First-principles data

Calculations on the (11-20) surface of PtSeTe in P3m1 (5.9 Å film) with DFT (PBEsol) yield a surface energy of 0.86 J/m².
Calculations on the B1 zirconium monocarbide(001) surface (t_film = 14.0 Å) with WC (remark: doubtful: it includes the strain energy of another functional's geometry) yield a surface energy of 1.83 J/m². In the lab, ZrC (Fm-3m) shows a mean surface energy of 0.9 J/m².
Calculations on NbLi3S4 in P-43m with DFT (PBEsol) yield a lattice constant a of 6.038 Å, a density of 1.825 g/cm³, a mean distance to the nearest neighbour of 2.360 Å and a mean distance from S to its 4 nearest neighbours of 2.456 Å. Measurements on NbLi3S4 (rock salt) find a density of 2.92 g/cm³ (powder, mechanochemically prepared, may contain amorphous phase, gas pycnometry).
Calculations on the (010) surface of PdS2 in Pbca (8.4 Å film) with DFT-LDA yield a surface energy of 0.81 J/m².